With MACE-MPA-0 (machine-learned potential), we obtain for NiAs-type SnPt (#194) (uniaxial strain ∥ [1-100]: +2%, transverse dimensions constant) a strain energy of 3.969 meV/atom and a uniaxial normal stress (compression negative) of 2.996 GPa. With GFN1-xTB (tight binding), we obtain for ordered Ge0.2Sn0.8 (#166) (-1.2% [010] uniaxial strain) a strain energy of 0.634 meV/atom and a uniaxial normal stress (compression negative) of -0.602 GPa. With SevenNet-l3i5 (machine-learned potential), we obtain for Ni2Pd5Co3 (#156) (+3% [11-20] uniaxial strain) a strain energy of 5.002 meV/atom and a uniaxial normal stress (compression negative) of 3.608 GPa. With DFT (PBE), we obtain for a freestanding sheet of CdSiSeTe2 (uniaxial strain of +1% in the sheet plane, transverse to the shortest primitive vector) a strain energy of -0.031 meV/atom and a uniaxial stress (tension positive) of 0.221 N/m. Calculations on ordered Hf0.5Zr0.25Ti0.25O2 (#121) (+0.8% [100] uniaxial strain) with PET-OMAD-S (machine-learned potential) yield a strain energy of 0.605 meV/atom and a uniaxial normal stress (compression negative) of 2.278 GPa. Calculations on ordered Cs0.5Rb0.5CdF3 (#225) (-1% [111] uniaxial strain) with PET-OMat-S (machine-learned potential) yield a strain energy of 0.300 meV/atom and a uniaxial normal stress (compression negative) of -0.511 GPa. Calculations on a freestanding sheet of MoSSe (biaxially strained in plane by +2%) with Stillinger-Weber (force field) yield a strain energy of 9.067 meV/atom and a mean in-plane 2D stress (positive = tensile) of 2.316 N/m. Calculations on Os2P2NCl (#7) (-0.75% [010] uniaxial strain) with SevenNet-l3i5 (machine-learned potential) yield a strain energy of 0.378 meV/atom and a uniaxial normal stress (compression negative) of -1.134 GPa. Calculations on ordered Ba0.5Sr0.5HfO3 (#123) ((001) biaxial strain, ε∥ = +3%, ε⊥ = 0) with PET-OMat-S (machine-learned potential) yield a strain energy of 29.51 meV/atom and an average of the two in-plane principal stresses (tension taken as positive) of 10.02 GPa. Calculations on Re3N (P-6m2) (+3% biaxial strain in the (11-20) plane) with PET-OMAD-S (machine-learned potential) yield a strain energy of 47.18 meV/atom and an average of the two in-plane principal stresses (tension taken as positive) of 20.07 GPa. Calculations on PtBi4 (P4/nbm) (+3.6% shear strain between [110] and [001]) with DFT (PBE) yield a strain energy of 0.330 meV/atom and a tangential stress of 0.148 GPa. With MACE-MPA-0 (machine-learned potential), we obtain for Cd3SSe2 (Cm) (-1.5% uniaxial strain along [001]) a strain energy of 1.173 meV/atom and a uniaxial normal stress (compression negative) of -0.859 GPa. Calculations on ordered IrAuGa1.5Al1.5 (#6) (+0.8% [001] uniaxial strain) with PET-MAD-S 1.6 (machine-learned potential) yield a strain energy of 0.541 meV/atom and a uniaxial normal stress (compression negative) of 1.317 GPa. With PET-MAD-S 1.6 (machine-learned potential), we obtain for ScLiCs2Cl6 (#166) (biaxial ε∥ = +3.6%, (10-10) plane) a strain energy of 8.395 meV/atom and an average of the two in-plane principal stresses (tension taken as positive) of 1.233 GPa. With SevenNet-l3i5+D3(BJ) (machine-learned potential), we obtain for ordered MgS0.5Se0.5 (#156) (+1% [0001] uniaxial strain) a strain energy of 0.418 meV/atom and a uniaxial normal stress (compression negative) of 0.568 GPa. With RPBE, we obtain for Ti3SiO8 (#65) (shear strain of +2.4% between the [010] and [100] directions) a strain energy of 0.995 meV/atom and a tangential stress of 1.296 GPa.